First-principles data

Formula	Symmetry	Case	Functional	Result	observed
InGaAsBi	R3m, no. 160	lattice fixed to that of InGaAsSb	PET-OMAD-S (machine-learned potential)	Hill shear modulus 19.87 GPa; Young's modulus (Voigt–Reuss–Hill average) 53.47 GPa; C11 91.26 GPa; C12 45.60 GPa; C13 37.04 GPa; C33 98.01 GPa	-
kagome FeGe	-	shear strain of +1.2% between the [0001] and [1-100] directions	PBE	magnetic moment per atom 0.69 μ_B/atom	unstrained FeGe (B20, P213): saturation moment per atom = 0.5 μB (bulk, field-saturated helimagnet)